First-principles data

LAK run on ordered GeS0.5Se0.5, 2D sheet, uniaxial strain of +1% parallel to the shortest primitive vector finished: calculated energy gap = 1.3 eV
PBEsol run on AuPd3 (I4/mmm) finished: calculated energy gap = 0.0 eV